DFT results

* single gas-phase pair of neutral Be and Ca atoms, pair energy minus the sum of the isolated-atom energies, lowest state found: scalar-relativistic PBE0 (remark: not checked against measurements) V(r = 2.2 Å) 0.994 eV, V(r = 2.4 Å) 0.490 eV, V(r = 2.6 Å) 0.190 eV, V(r = 2.8 Å) -0.073 eV
* single gas-phase pair of neutral Ar and Br atoms, pair energy minus the sum of the isolated-atom energies, lowest state found: scalar-relativistic r2SCAN (remark: not checked against measurements) V(r = 0.5 Å) 1214.4 eV, V(r = 0.6 Å) 681.5 eV, V(r = 0.7 Å) 420.2 eV, V(r = 0.8 Å) 275.5 eV, V(r = 0.9 Å) 185.0 eV, V(r = 1 Å) 124.4 eV
* single gas-phase pair of neutral Kr and Re atoms, pair energy minus the sum of the isolated-atom energies, lowest state found: scalar-relativistic MP2 (remark: not checked against measurements; lacks spin-orbit coupling, which matters here) V(r = 1.1 Å) 143.8 eV, V(r = 1.2 Å) 93.42 eV, V(r = 1.3 Å) 61.77 eV, V(r = 1.4 Å) 41.39 eV, V(r = 1.5 Å) 27.73 eV, V(r = 1.6 Å) 18.77 eV
* an isolated pair of neutral Si and Cd atoms, lowest electronic state found, relative to the separate atoms: scalar-relativistic CCSD(T) (remark: not checked against measurements) V(r = 0.5 Å) 1253.7 eV, V(r = 0.6 Å) 723.4 eV, V(r = 0.7 Å) 446.6 eV, V(r = 0.8 Å) 282.0 eV, V(r = 0.9 Å) 173.1 eV, V(r = 1 Å) 107.5 eV
* single gas-phase pair of neutral Br and Pd atoms, pair energy minus the sum of the isolated-atom energies, lowest state found: scalar-relativistic MP2 (remark: not checked against measurements) V(r = 0.45 Å) 3316.8 eV, V(r = 0.6 Å) 1296.5 eV, V(r = 0.7 Å) 772.3 eV, V(r = 0.8 Å) 476.4 eV, V(r = 0.9 Å) 293.5 eV, V(r = 1 Å) 179.3 eV
* single gas-phase pair of neutral He and Cr atoms, pair energy minus the sum of the isolated-atom energies, lowest state found: scalar-relativistic Hartree-Fock (remark: not checked against measurements) V(r = 0.25 Å) 745.4 eV, V(r = 0.3 Å) 495.9 eV, V(r = 0.35 Å) 339.6 eV, V(r = 0.4 Å) 239.4 eV, V(r = 0.45 Å) 173.7 eV, V(r = 0.5 Å) 129.6 eV
* single gas-phase pair of neutral Mg and W atoms, pair energy minus the sum of the isolated-atom energies, lowest state found: scalar-relativistic r2SCAN (remark: not checked against measurements) V(r = 0.25 Å) 8435.2 eV, V(r = 0.3 Å) 5356.3 eV, V(r = 0.35 Å) 3568.9 eV, V(r = 0.4 Å) 2479.7 eV, V(r = 0.45 Å) 1773.2 eV, V(r = 0.5 Å) 1287.7 eV
* an isolated pair of neutral Rb and Re atoms, lowest electronic state found, relative to the separate atoms: scalar-relativistic Hartree-Fock (remark: not checked against measurements) V(r = 0.8 Å) 589.8 eV, V(r = 0.9 Å) 369.2 eV, V(r = 1 Å) 236.3 eV